Calculated properties

SevenNet-0 (machine-learned potential) gives rhombohedral ordered Mg0.5Cd0.5Se in R3m (uniaxial strain ∥ [0001]: -2.4%) a cell volume per atom of 28.1 Å³ per atom.
rVV10 gives monoclinic PtSnS2Te2 in P2/m (ε = -3.6% along [100], all other strain components zero) (remark: doubtful: it relaxed to a cell whose proportions differ from the given one's by over 8%) a lowest q = 0 optical phonon frequency ν_opt (minus sign if imaginary) of 71.56 1/cm.
MACE-MPA-0+D3(BJ) (machine-learned potential) predicts that rhombohedral HfAl2PbSe6 in R-3 has an incompressibility of 42 GPa.
r2SCAN gives tetragonal MgAuTa2 in P4/mmm a density of electronic states g(E) within roughly 0.2 eV on either side of the Fermi level of 0.678 states/eV per atom, a Fermi-surface average of v_F of 4.935 10⁵ m/s, a Drude plasma energy ħω_p averaged over directions of 5.522 eV, a Drude ħω_p (ab-plane component) of 6.236 eV, an ω_p ∥ c of 3.705 eV and a product of resistivity and electron mean free path, averaged over directions of 9.350 10⁻¹⁶ Ω m².
r²SCAN+D3(BJ) predicts that monoclinic InSCl in P2_1/m (remark: without LO-TO splitting) has a highest optical phonon frequency at Γ of 365 1/cm.
PBEsol gives Y3Fe2Cd in P4/mmm (on the lattice of Y3Fe2Zn) a calculated band gap E_g of 0.00 eV.
PBEsol predicts that AgLaZnIn2 in I4mm has an incompressibility of 73 GPa.
rev-vdW-DF2 predicts that monoclinic TaFeTeSe2 in Pm (remark: not the ground state; doubtful: it includes the strain energy of another functional's geometry) has an E_form of -0.42 eV/atom.